compound & system & functional & remark & harmonic wavenumber shift Δν for ¹⁵N-for-¹⁴N substitution at one nitrogen atom 2.40 Å from the defect's fluorine [cm-1] \\
\hline
wurtzite GaN & Ga-site Ca complexed with F at an interstitial site, charge -2, Cs symmetry, local vibrational mode: the highest of 8 found about its light atoms, mostly of atoms other than the defect's F & DFT-r2SCAN & further local modes may be missing & -10.0 \\